Within r²SCAN+rVV10, Rb2CdP2S6 (space group P21/c) is found to have an electron density-of-states effective mass of 1.4 mₑ, a Nc at 300 K of 4.1e+19 per cm³, an energy separation between the two lowest conduction bands of 0.02 eV, an effective hole mass of 2.4 mₑ, a density-of-states mass md* for holes of 4.0 mₑ and an effective density of states at the valence band edge at 300 K of 2e+20 per cm³.
Within r²SCAN, Ca3Ni4Ga7 (space group C2/m) is found to have a Ca 3d PDOS at EF (states/eV/Ca atom) of 0.29, a Ni 3d PDOS at EF (states/eV/Ni atom) of 0.50, a Ga 4s PDOS at EF (states/eV/Ga atom) of 0.039 and a Ga 4p PDOS at EF (states/eV/Ga atom) of 0.35.